Computed values

According to r²SCAN, NaTi₃N₄ (Pmmm) has a K_0 of 236 GPa.

At the r²SCAN level, Li₂LaSbSe₄ (C2) shows a mean atomic volume of 25.5 Å³ per atom.

At the r2SCAN+rVV10 level, CuMg₂I₂Br₃ (P2₁/m) shows a theoretical density of 4.38 g/cm^3, an E_compound − E_competing phases of 23 meV per atom and an atomization energy per atom of 3.11 eV/atom.

At the r²SCAN level, Mg₂Cu₂GeSi (P4mm) shows a mean atomic volume of 16.0 Å³ per atom.